Simulation summary

tetragonal Zr₅Ga₂Bi (I4/mcm) | DFT (r2SCAN) | bare Drude plasma energy 2.52 eV | lowest unscreened intraband plasma energy over electric-field directions 2.24 eV | lowest plasmon energy 16.36 eV | solar absorptance of an opaque sample 49 % | visible light transmittance of a 10 nm film 32 % | hyperbolic bandwidth 0.00 eV
Ba2MgGa3Ge4 (P-4m2) | DFT (r2SCAN) | bare Drude plasma energy 4.78 eV | lowest unscreened intraband plasma energy over electric-field directions 1.04 eV | lowest plasmon energy 12.29 eV | solar absorptance of an opaque sample 43 % | visible light transmittance of a 10 nm film 19 % | hyperbolic bandwidth 0.59 eV
monoclinic Pt₂GaSn (P2₁/m) | DFT (r2SCAN) | bare Drude plasma energy 6.65 eV | lowest unscreened intraband plasma energy over electric-field directions 5.43 eV | lowest plasmon energy 14.54 eV | −Re(ε)/Im(ε) at a wavelength of 633 nm 0.49 | solar absorptance of an opaque sample 36 % | visible light transmittance of a 10 nm film 36 %
orthorhombic LuCoIr₂B₂ (Cmmm) | DFT (r2SCAN) | bare Drude plasma energy 3.59 eV | lowest unscreened intraband plasma energy over electric-field directions 2.46 eV | lowest plasmon energy 22.20 eV | solar absorptance of an opaque sample 45 % | visible light transmittance of a 10 nm film 23 % | hyperbolic bandwidth 0.00 eV
orthorhombic BaPd₂Zn₂ (Fddd) | DFT (r2SCAN) | bare Drude plasma energy 3.56 eV | lowest unscreened intraband plasma energy over electric-field directions 2.63 eV | lowest plasmon energy 9.28 eV | −Re(ε)/Im(ε) at a wavelength of 633 nm 0.28 | solar absorptance of an opaque sample 43 % | visible light transmittance of a 10 nm film 36 %
Fe7SnN2 (P4/mmm) | DFT (r2SCAN) | bare Drude plasma energy 2.35 eV | lowest unscreened intraband plasma energy over electric-field directions 1.79 eV | lowest plasmon energy 15.97 eV | solar absorptance of an opaque sample 42 % | visible light transmittance of a 10 nm film 19 % | hyperbolic bandwidth 0.00 eV
monoclinic Mg₇Cu₂Ga₂ (C2/m) | DFT (r2SCAN) | bare Drude plasma energy 5.25 eV | lowest unscreened intraband plasma energy over electric-field directions 4.81 eV | lowest plasmon energy 12.24 eV | −Re(ε)/Im(ε) at a wavelength of 633 nm 1.2 | solar absorptance of an opaque sample 20 % | visible light transmittance of a 10 nm film 18 %
hexagonal CaHgSn (P6₃/mmc) | DFT (r2SCAN) | bare Drude plasma energy 2.38 eV | lowest unscreened intraband plasma energy over electric-field directions 1.46 eV | lowest plasmon energy 11.12 eV | −Re(ε)/Im(ε) at a wavelength of 633 nm 0.06 | solar absorptance of an opaque sample 40 % | visible light transmittance of a 10 nm film 18 %
Ca3Ni4Sn2 (C2/m) | DFT (r2SCAN) | bare Drude plasma energy 3.65 eV | lowest unscreened intraband plasma energy over electric-field directions 1.93 eV | lowest plasmon energy 12.10 eV | −Re(ε)/Im(ε) at a wavelength of 633 nm 0.16 | solar absorptance of an opaque sample 44 % | visible light transmittance of a 10 nm film 36 %
monoclinic Li₆Ag₅Zn (C2/m) | DFT (r2SCAN) | bare Drude plasma energy 6.93 eV | lowest unscreened intraband plasma energy over electric-field directions 6.50 eV | lowest plasmon energy 7.58 eV | −Re(ε)/Im(ε) at a wavelength of 633 nm 2.8 | solar absorptance of an opaque sample 14 % | visible light transmittance of a 10 nm film 38 %
monoclinic Y₆Te₂Se (C2/m) | r2SCAN+rVV10 | bare Drude plasma energy 2.11 eV | lowest unscreened intraband plasma energy over electric-field directions 1.47 eV | lowest plasmon energy 14.43 eV | −Re(ε)/Im(ε) at a wavelength of 633 nm 0.00 | solar absorptance of an opaque sample 51 % | visible light transmittance of a 10 nm film 36 %
hexagonal NbNiCu (P-6m2) | DFT (r2SCAN) | bare Drude plasma energy 5.84 eV | lowest unscreened intraband plasma energy over electric-field directions 5.42 eV | lowest plasmon energy 15.24 eV | solar absorptance of an opaque sample 38 % | visible light transmittance of a 10 nm film 13 % | hyperbolic bandwidth 0.00 eV
Pd8Cu2Bi (C2/m) | DFT (r2SCAN) | bare Drude plasma energy 3.78 eV | lowest unscreened intraband plasma energy over electric-field directions 3.34 eV | −Re(ε)/Im(ε) at a wavelength of 633 nm 0.45 | solar absorptance of an opaque sample 34 % | visible light transmittance of a 10 nm film 24 % | hyperbolic bandwidth 0.00 eV
cubic V₆PtSn (Pm-3) | DFT (r2SCAN) | bare Drude plasma energy 1.73 eV | lowest plasmon energy 17.46 eV | −Re(ε)/Im(ε) at a wavelength of 633 nm 0.08 | solar absorptance of an opaque sample 37 % | visible light transmittance of a 10 nm film 15 % | interband ε2 averaged over 800–2500 nm 52
monoclinic Ta₃Nb₂Mo (P2₁/m) | DFT (r2SCAN) | bare Drude plasma energy 5.01 eV | lowest unscreened intraband plasma energy over electric-field directions 4.82 eV | lowest plasmon energy 14.34 eV | −Re(ε)/Im(ε) at a wavelength of 633 nm 0.15 | solar absorptance of an opaque sample 33 % | visible light transmittance of a 10 nm film 24 %
Ta6PtAl (Pm-3) | DFT (r2SCAN) | bare Drude plasma energy 3.46 eV | lowest plasmon energy 21.11 eV | −Re(ε)/Im(ε) at a wavelength of 633 nm 0.11 | solar absorptance of an opaque sample 37 % | visible light transmittance of a 10 nm film 14 % | interband ε2 averaged over 800–2500 nm 45
tetragonal WPdPt₆ (P4/mmm) | DFT (r2SCAN) | bare Drude plasma energy 4.48 eV | lowest unscreened intraband plasma energy over electric-field directions 2.83 eV | −Re(ε)/Im(ε) at a wavelength of 633 nm 0.50 | solar absorptance of an opaque sample 29 % | visible light transmittance of a 10 nm film 11 % | hyperbolic bandwidth 0.00 eV
Sr2MgPd4Ga3 (P-4m2) | DFT (r2SCAN) | bare Drude plasma energy 4.90 eV | lowest unscreened intraband plasma energy over electric-field directions 4.43 eV | lowest plasmon energy 11.41 eV | −Re(ε)/Im(ε) at a wavelength of 633 nm 1.2 | solar absorptance of an opaque sample 29 % | visible light transmittance of a 10 nm film 42 %
orthorhombic V₃CP (Pnma) | DFT (r2SCAN) | bare Drude plasma energy 2.74 eV | lowest unscreened intraband plasma energy over electric-field directions 2.62 eV | lowest plasmon energy 21.90 eV | −Re(ε)/Im(ε) at a wavelength of 633 nm 0.03 | solar absorptance of an opaque sample 39 % | visible light transmittance of a 10 nm film 19 %
rhombohedral Mg₇Pd (R-3m) | DFT (r2SCAN) | bare Drude plasma energy 6.34 eV | lowest unscreened intraband plasma energy over electric-field directions 5.93 eV | lowest plasmon energy 11.32 eV | −Re(ε)/Im(ε) at a wavelength of 633 nm 1.5 | solar absorptance of an opaque sample 20 % | visible light transmittance of a 10 nm film 20 %
MgNbNi2Sn2 (R3m) | DFT (r2SCAN) | bare Drude plasma energy 2.52 eV | lowest unscreened intraband plasma energy over electric-field directions 1.29 eV | lowest plasmon energy 15.42 eV | solar absorptance of an opaque sample 51 % | visible light transmittance of a 10 nm film 21 % | hyperbolic bandwidth 0.00 eV
triclinic AgGa₅Al₂ (P1) | DFT (r2SCAN) | bare Drude plasma energy 7.61 eV | lowest unscreened intraband plasma energy over electric-field directions 6.80 eV | lowest plasmon energy 13.65 eV | −Re(ε)/Im(ε) at a wavelength of 633 nm 0.93 | solar absorptance of an opaque sample 18 % | visible light transmittance of a 10 nm film 9 %
MgRu2Ga2 (P4/mbm) | DFT (r2SCAN) | bare Drude plasma energy 1.82 eV | lowest plasmon energy 19.03 eV | solar absorptance of an opaque sample 47 % | visible light transmittance of a 10 nm film 26 % | hyperbolic bandwidth 0.00 eV | interband ε2 averaged over 800–2500 nm 28
orthorhombic La₃Zn₄Ga₄ (Immm) | DFT (r2SCAN) | bare Drude plasma energy 3.21 eV | lowest unscreened intraband plasma energy over electric-field directions 2.39 eV | lowest plasmon energy 12.93 eV | solar absorptance of an opaque sample 45 % | visible light transmittance of a 10 nm film 25 % | hyperbolic bandwidth 0.00 eV
orthorhombic NbPdPt (Imm2) | DFT (r2SCAN) | bare Drude plasma energy 6.15 eV | lowest unscreened intraband plasma energy over electric-field directions 4.07 eV | lowest plasmon energy 11.97 eV | solar absorptance of an opaque sample 40 % | visible light transmittance of a 10 nm film 19 % | hyperbolic bandwidth 0.00 eV
monoclinic SrPdPtBi₂ (P2₁/m) | r2SCAN+rVV10 | bare Drude plasma energy 3.86 eV | lowest unscreened intraband plasma energy over electric-field directions 2.98 eV | lowest plasmon energy 11.11 eV | −Re(ε)/Im(ε) at a wavelength of 633 nm 0.39 | solar absorptance of an opaque sample 43 % | visible light transmittance of a 10 nm film 44 %
Sr3In3Ga8 (Immm) | DFT (r2SCAN) | bare Drude plasma energy 4.36 eV | lowest unscreened intraband plasma energy over electric-field directions 3.33 eV | lowest plasmon energy 12.28 eV | −Re(ε)/Im(ε) at a wavelength of 633 nm 0.26 | solar absorptance of an opaque sample 32 % | visible light transmittance of a 10 nm film 17 %
tetragonal NbRu₂Au (P4/mmm) | DFT (r2SCAN) | bare Drude plasma energy 5.42 eV | lowest unscreened intraband plasma energy over electric-field directions 4.81 eV | lowest plasmon energy 13.20 eV | solar absorptance of an opaque sample 35 % | visible light transmittance of a 10 nm film 8 % | hyperbolic bandwidth 0.00 eV
Rh2MnSi (P4/mmm) | DFT (r2SCAN) | bare Drude plasma energy 3.31 eV | lowest unscreened intraband plasma energy over electric-field directions 2.82 eV | lowest plasmon energy 18.54 eV | solar absorptance of an opaque sample 49 % | visible light transmittance of a 10 nm film 31 % | hyperbolic bandwidth 0.00 eV
cubic Hf₃InB (Pm-3m) | DFT (r2SCAN) | bare Drude plasma energy 3.67 eV | lowest plasmon energy 0.77 eV | photon-energy span of the clear window above the plasmon 0.08 eV | solar absorptance of an opaque sample 53 % | visible light transmittance of a 10 nm film 23 % | interband ε2 averaged over 800–2500 nm 4.1
maldonite (Au₂Bi) | DFT (r2SCAN) | bare Drude plasma energy 4.45 eV | lowest plasmon energy 11.48 eV | solar absorptance of an opaque sample 42 % | visible light transmittance of a 10 nm film 18 % | interband ε2 averaged over 800–2500 nm 29
hexagonal Hf₂Cr₃Si (P6₃/mmc) | DFT (r2SCAN) | bare Drude plasma energy 2.16 eV | lowest plasmon energy 19.23 eV | solar absorptance of an opaque sample 40 % | visible light transmittance of a 10 nm film 17 % | interband ε2 averaged over 800–2500 nm 47